Simulation summary

When GeIr₃PtSi₃ (Pm) is calculated with DFT (PBE), the mean distance d_avg of the 10 nearest atoms from the Ir site is 2.687 angstrom.